At the r2SCAN level, Sn$_{3}$Mg$_{6}$Ba$_{2}$ (#189) shows a calculated density of 3.94 g/cm³, a ΔE vs. competing phases of 28 meV atom⁻¹, an atomization energy per atom of 2.62 eV per atom and a D(E$_{F}$) of 0.34 per eV per atom.
According to r2SCAN+rVV10, Dy$_{3}$Sb$_{2}$Te (#71) has a calculated density of 8.17 g/cm³, a ΔE vs. competing phases of -7 meV atom⁻¹ and a D(E$_{F}$) of 0.29 per eV per atom.
At the r2SCAN level, NbGaCa$_{4}$O$_{8}$ (#14) shows a calculated density of 4.00 g/cm³, a ΔE vs. competing phases of 17 meV atom⁻¹ and an atomization energy per atom of 5.91 eV per atom.
At the r2SCAN level, pyrochlore Pt$_{2}$Tl$_{2}$O$_{7}$ shows a calculated density of 11.44 g/cm³, a ΔE vs. competing phases of -155 meV atom⁻¹ and an atomization energy per atom of 4.07 eV per atom.
According to r2SCAN, Ir$_{3}$Ni$_{3}$Ti$_{2}$ (#47) has a calculated density of 13.60 g/cm³, a ΔE vs. competing phases of 12 meV atom⁻¹, an atomization energy per atom of 6.21 eV per atom and a D(E$_{F}$) of 0.53 per eV per atom.
According to r2SCAN, Ag$_{4}$In$_{4}$WO$_{32}$Se$_{7}$ (#8) has a calculated density of 4.99 g/cm³, a ΔE vs. competing phases of 9 meV atom⁻¹ and an atomization energy per atom of 3.88 eV per atom.
At the r2SCANh level, Ga$_{35}$CoN$_{36}$ (#156) shows a calculated density of 6.14 g/cm³ and a ΔE vs. competing phases of 15 meV atom⁻¹.
At the r2SCAN+rVV10 level, ordered MgSe$_{0.5}$S$_{0.5}$ (#115) shows a calculated density of 2.74 g/cm³, a ΔE vs. competing phases of 48 meV atom⁻¹ and an atomization energy per atom of 3.89 eV per atom.
At the r2SCAN+U level, W$_{7}$TiSi$_{16}$O$_{48}$ (#5) shows a calculated density of 4.80 g/cm³ and a ΔE vs. competing phases of 77 meV atom⁻¹.
According to r2SCAN, Cu$_{4}$PdGd (#216) has a calculated density of 9.87 g/cm³, a ΔE vs. competing phases of -21 meV atom⁻¹, an atomization energy per atom of 4.27 eV per atom and a D(E$_{F}$) of 0.48 per eV per atom.
At the r2SCAN level, Fe$_{4}$MnB$_{2}$P (#140) shows a calculated density of 7.06 g/cm³, a ΔE vs. competing phases of 40 meV atom⁻¹, an atomization energy per atom of 5.02 eV per atom and a D(E$_{F}$) of 0.58 per eV per atom.
According to r2SCAN, AlYSe$_{3}$ (#6) has a calculated density of 4.12 g/cm³, a ΔE vs. competing phases of 16 meV atom⁻¹ and an atomization energy per atom of 4.65 eV per atom.
According to r2SCAN, Sn$_{23}$Fe$_{6}$ (#225) has a calculated density of 7.62 g/cm³, a ΔE vs. competing phases of 239 meV atom⁻¹, an atomization energy per atom of 3.31 eV per atom and a D(E$_{F}$) of 0.55 per eV per atom.
At the r2SCAN level, Ca3Be2Si4 (P-62m) shows a calculated density of 2.38 g/cm³, a ΔE vs. competing phases of 5 meV atom⁻¹, an atomization energy per atom of 4.08 eV per atom and a D(E$_{F}$) of 0.29 per eV per atom.
According to r2SCAN, Gd$_{2}$O$_{2}$Te (#139) has a calculated density of 7.95 g/cm³, a ΔE vs. competing phases of -146 meV atom⁻¹ and an atomization energy per atom of 6.39 eV per atom.
At the r2SCAN+rVV10 level, BiS2 (C2/m) shows a calculated density of 6.29 g/cm³, a ΔE vs. competing phases of 11 meV atom⁻¹ and an atomization energy per atom of 3.27 eV per atom.
According to r2SCAN+rVV10, ZrCrKS$_{4}$ (#10) has a calculated density of 3.13 g/cm³, a ΔE vs. competing phases of -7 meV atom⁻¹ and an atomization energy per atom of 4.81 eV per atom.
According to r2SCAN, AuK$_{3}$Te (#63) has a calculated density of 3.68 g/cm³, a ΔE vs. competing phases of 46 meV atom⁻¹ and an atomization energy per atom of 2.47 eV per atom.
At the r2SCAN level, AcCa$_{2}$ (#164) shows a calculated density of 3.88 g/cm³ and an atomization energy per atom of 2.54 eV per atom.
According to r2SCAN+rVV10, CdInSbTe (R3m) has a calculated density of 5.70 g/cm³, a ΔE vs. competing phases of 17 meV atom⁻¹ and an atomization energy per atom of 2.66 eV per atom.
According to r2SCAN, IrVTa$_{2}$ (#225) has a calculated density of 16.02 g/cm³, a ΔE vs. competing phases of 114 meV atom⁻¹, an atomization energy per atom of 7.36 eV per atom and a D(E$_{F}$) of 0.28 per eV per atom.
According to r2SCAN, brookite TiO$_{2}$ has a calculated density of 4.12 g/cm³, a ΔE vs. competing phases of -146 meV atom⁻¹ and an atomization energy per atom of 6.78 eV per atom. As measured, it has a density of 4.14 g/cm³ (brookite). As measured, TiO2 (tetragonal) has a cohesive energy of 1905 kJ/mol (atomization energy at 0 K).
According to PBEsol, Hf$_{4}$CO (#14) has a calculated density of 13.33 g/cm³, a ΔE vs. competing phases of 47 meV atom⁻¹ and a D(E$_{F}$) of 0.34 per eV per atom.
According to r2SCAN+rVV10, hatchite (PbAgTlAs$_{2}$S$_{5}$) has a calculated density of 5.78 g/cm³, a ΔE vs. competing phases of -9 meV atom⁻¹ and an atomization energy per atom of 3.36 eV per atom. In the lab, PbAgTlAs2S5 (P-1) shows a density of 5.81 g/cm³ (hatchite).
At the r2SCAN+rVV10 level, Mg$_{3}$TeSe$_{2}$ (#9) shows a calculated density of 3.51 g/cm³, a ΔE vs. competing phases of 27 meV atom⁻¹ and an atomization energy per atom of 3.52 eV per atom.
According to r2SCAN+rVV10, V$_{2}$O$_{5}$ (#62) has a calculated density of 3.49 g/cm³ and an atomization energy per atom of 5.91 eV per atom. When V2O5 (Pmmn) is measured, the cohesive energy is 5.56 eV per atom. When V2O5 (orthorhombic, Pmmn) is measured, the density is 3.35 g/cm³ (theoretical density).
At the r2SCAN level, Ta$_{3}$Si$_{4}$ (#139) shows a calculated density of 10.27 g/cm³, a ΔE vs. competing phases of 193 meV atom⁻¹, an atomization energy per atom of 6.41 eV per atom and a D(E$_{F}$) of 0.38 per eV per atom.
According to r2SCAN, Al$_{5}$Hf$_{2}$Li (#55) has a calculated density of 6.20 g/cm³, a ΔE vs. competing phases of 38 meV atom⁻¹, an atomization energy per atom of 4.45 eV per atom and a D(E$_{F}$) of 0.25 per eV per atom.
At the r2SCAN level, Hf$_{7}$Te (#225) shows a calculated density of 13.10 g/cm³, a ΔE vs. competing phases of 135 meV atom⁻¹, an atomization energy per atom of 5.93 eV per atom and a D(E$_{F}$) of 1.16 per eV per atom.
At the r2SCAN level, WRh$_{15}$Co$_{8}$S$_{32}$ (#166) shows a calculated density of 5.64 g/cm³, a ΔE vs. competing phases of 29 meV atom⁻¹ and an atomization energy per atom of 4.56 eV per atom.
According to r2SCAN, Cu2Ga2TeS3 (C2) has a calculated density of 4.95 g/cm³, a ΔE vs. competing phases of 42 meV atom⁻¹ and an atomization energy per atom of 3.65 eV per atom.
According to r2SCAN, TbAuIn₂ (No. 63) has a calculated density of 10.63 g/cm³, a ΔE vs. competing phases of 47 meV atom⁻¹ and a D(E$_{F}$) of 0.41 per eV per atom.